Q: What does r²SCAN+rVV10 give for CaLaTe2 (space group P4/mmm)?
A: The stiffness matrix element C11 is 88.0 GPa, the stiffness matrix element C12 is 55.0 GPa, the stiffness matrix element C13 is 13.0 GPa, the stiffness matrix element C33 is 125 GPa, the stiffness matrix element C44 is 16.4 GPa and the stiffness matrix element C66 is 59.4 GPa.